DFT results

compound, symmetry, system, theory, remark, surface formation energy [J/m^2], lab value
rhombohedral C3 Ge1 Si3 Sn1 (112̄0), R3m, slab thickness = 6.7 Å, DFT-PBE, doubtful: it includes the strain energy of another functional's geometry, 0.98, -
Pd (111), -, slab thickness = 17.9 Å, DFT (LDA), doubtful: it includes the strain energy of another functional's geometry, 1.97, "Pd (fcc, Fm-3m): mean surface energy 2.1 J/m²"
LiBiSeTe, Pmn21, "(100) surface, 6.7 Å film", optB88-vdW, doubtful: it includes the strain energy of another functional's geometry, 0.48, -
rhombohedral ordered Mg₀.₅Zn₀.₅O (112̄0), R3m, slab thickness = 6.5 Å, DFT-PBEsol, -, 1.23, -
Nb2AsP, Imm2, "(010) surface, 6.9 Å film", DFT-PBE, -, 2.35, -
hexagonal Ga1 Pb1 Y1 (101̄0), P6̄2m, slab thickness = 19.9 Å, DFT (LDA), doubtful: it includes the strain energy of another functional's geometry, 0.97, -
α-Ti (112̄0), -, slab thickness = 10.3 Å, DFT-PBE, -, 1.89, Ti (P63/mmc): mean surface energy 1.7 J/m²
tetragonal As2 Ca1 Pd2 (100), I4/mmm, slab thickness = 6.4 Å, PET-OMat-S (machine-learned potential), -, 0.68, -
rhombohedral ordered YSc₀.₅Ga₀.₅N₂ (112̄0), R3m, slab thickness = 8.2 Å, PET-MAD-S 1.6 (machine-learned potential), -, 2.10, -
trigonal Al1 As1 P1 Tl1 (112̄0), P3m1, slab thickness = 6.2 Å, optB88-vdW, doubtful: it includes the strain energy of another functional's geometry, 0.62, -
orthorhombic Cd1 Hg1 Te3 Zn1 (010), Imm2, slab thickness = 4.5 Å, WC, doubtful: it includes the strain energy of another functional's geometry, 0.25, -
TaNbRu2, P4/mmm, "(110) surface, 4.3 Å film", MACE-MPA-0 (machine-learned potential), -, 2.07, -
TiTaSiGe, Pmmn, "(100) surface, 7.2 Å film", MACE-MPA-0 (machine-learned potential), -, 1.86, -
rhombohedral ordered Ga₀.₅Al₀.₅P₀.₅Sb₀.₅ (112̄0), R3m, slab thickness = 4.1 Å, DFT (LDA), doubtful: it includes the strain energy of another functional's geometry, 0.57, -
monoclinic N2 Sr1 Zn2 (110), P2/m, slab thickness = 7.6 Å, r²SCAN+D3(BJ), doubtful: it includes the strain energy of another functional's geometry, 0.51, -
trigonal Al3 Cu1 Ni1 (112̄0), P3m1, slab thickness = 4.1 Å, DFT-PBE, doubtful: it includes the strain energy of another functional's geometry, 1.37, -
SnGe2SSe2, P3m1, "(11-20) surface, 5.9 Å film", PET-OMAD-S (machine-learned potential), -, 0.51, -
B2 NiAl, Pm-3m, "(110) surface, 12.1 Å film", RPBE, doubtful: it includes the strain energy of another functional's geometry, 1.36, -
chalcopyrite MgSnP₂ (110), -, slab thickness = 6.3 Å, DFT-PBE, -, 0.70, -
rhombohedral ordered Mg₀.₅Zn₀.₅Se (112̄0), R3m, slab thickness = 12.2 Å, vdW-DF-cx+U, doubtful: it includes the strain energy of another functional's geometry, 0.54, -
rhombohedral ordered Hg₀.₅Mg₀.₅Te (112̄0), R3m, slab thickness = 6.9 Å, DFT-PBEsol, -, 0.29, -
orthorhombic NiGe (100), -, slab thickness = 10.6 Å, SevenNet-0 (machine-learned potential), -, 1.36, -
tetragonal B1 Ga1 P2 (100), P4̄m2, slab thickness = 8.8 Å, DFT-PBE, -, 0.88, -
cubic Ge1 Sb1 (001), Fm3̄m, slab thickness = 11.4 Å, PET-OMat-S (machine-learned potential), -, 0.25, -
Sc2AlN3, Immm, "(010) surface, 8.9 Å film", DFT-PBEsol, doubtful: it includes the strain energy of another functional's geometry, 1.22, -
B31 NiSi (001), -, slab thickness = 11.0 Å, DFT-PBEsol, -, 2.14, -
orthorhombic Al3 Zn2 (001), Immm, slab thickness = 21.2 Å, DFT-PBEsol, -, 1.07, -
InScO3, C2/m, "(001) surface, 19.7 Å film", DFT-PBEsol, -, 0.81, -
trigonal Mn1 Ni1 Te2 (101̄0), P3̄m1, slab thickness = 3.5 Å, WC, doubtful: it includes the strain energy of another functional's geometry, 0.71, -
tetragonal ordered Sn₀.₅Ge₀.₅O₂ (001), I4₁/a, slab thickness = 5.4 Å, DFT-PBEsol, -, 0.80, -
orthorhombic tridymite (SiO2), C2221, "(110) surface, 4.4 Å film", PBE+D3(BJ), -, 0.84, SiO2 (phase not stated): mean surface energy 0.3 J/m²
rocksalt ZrN (110), -, slab thickness = 11.4 Å, DFT-PBEsol, doubtful: it includes the strain energy of another functional's geometry, 2.99, -